rhombohedral Ta2CoAl3 (R-3m), tungsten at the tantalum position, site fraction 1/8
functional: DFT-HSE06
density of states within about 0.4 eV of the Fermi level: 0.457 states/eV per atom

sudovikovite (PtSe2)
functional: rMGGAC
density of states within about 0.4 eV of the Fermi level: 0.165 states/eV per atom

D022 VAl3, zirconium at the aluminum position (site 2 of 2), dopant: Zr, 16.7%
functional: LAK
density of states within about 0.4 eV of the Fermi level: 0.487 states/eV per atom

tetragonal Mg2Pd9In (P4/mmm), neutral magnesium monovacancy, 24-atom simulation cell
functional: DFT-PBEsol
density of states within about 0.4 eV of the Fermi level: 0.885 states/eV per atom

Ba3TaSn2O9 (P4/mmm)
functional: DFT-r2SCAN
density of states within about 0.4 eV of the Fermi level: 0.103 states/eV per atom

hexagonal Sc5Ir3 (P63/mcm)
functional: DFT-PBEsol
density of states within about 0.4 eV of the Fermi level: 0.798 states/eV per atom

tetragonal MgTaPd6 (P4/mmm)
functional: DFT-r2SCAN
density of states within about 0.4 eV of the Fermi level: 0.488 states/eV per atom

Hf3Zr4N7 (R3), O substituting for N (site 2 of 3), 1 in 14
functional: DFT-r2SCAN
density of states within about 0.4 eV of the Fermi level: 0.318 states/eV per atom

tetragonal W2Ir9Pd (P4/mmm), nickel at the palladium position, site fraction 1/4
functional: DFT-HSE06
density of states within about 0.4 eV of the Fermi level: 0.439 states/eV per atom

Sr2Zn3InGe4 (P-4m2), Si substituting for Ge (site 3 of 3), 25% Si
functional: DFT-r2SCAN
density of states within about 0.4 eV of the Fermi level: 0.204 states/eV per atom

rhombohedral Nb2Cr3Si (R-3m), neutral chromium monovacancy, 24-atom simulation cell
functional: LAK
density of states within about 0.4 eV of the Fermi level: 0.683 states/eV per atom

NbTi3O8 (Immm), neutral O vacancy (site 2 of 3), 36-atom cell
functional: OFR2
density of states within about 0.4 eV of the Fermi level: 0.547 states/eV per atom

rhombohedral Mo2Ru4CuAl (R-3m)
functional: r2SCAN+SOC
density of states within about 0.4 eV of the Fermi level: 0.358 states/eV per atom

monoclinic LiCa2RuO6 (P21/c), neutral lithium monovacancy, 40-atom simulation cell
functional: DFT-r2SCAN
density of states within about 0.4 eV of the Fermi level: 0.346 states/eV per atom
spin polarisation near the Fermi level: 65.51 %
net spin moment of the cell: 2.999 μB
largest spin moment on one atom: 0.466 μB

cubic LaAuCu4 (F-43m), silver at the gold position, site fraction 1/4
functional: r2SCAN+SOC
density of states within about 0.4 eV of the Fermi level: 0.445 states/eV per atom

rhombohedral SnGe6 (R-3m), neutral germanium monovacancy (site 1 of 6), 42-atom simulation cell
functional: DFT-HSE06
density of states within about 0.4 eV of the Fermi level: 0.130 states/eV per atom